Calculated properties

Formula & System & Functional & Remark & ΔQ between the relaxed geometries of charge states 0 and -1 [amu^½ Å] \\
\hline
interstitial H near the interface of HfO2 on GaN(0001) & 1.3 Å into the amorphous HfO2 from interface 1, the Ga face, (0001), of GaN against HfO2, bonded to 1 O at charge +1, bonded to 2 Hf at charge -1 & DFT-HSE06 & one site in one model; a metastable level; includes a wider rearrangement of the stack; the H stays a proton, with its electrons on the stack's own atoms; not converged with the cell's size; this method missed its lab check; includes rebonding & 40.7 \\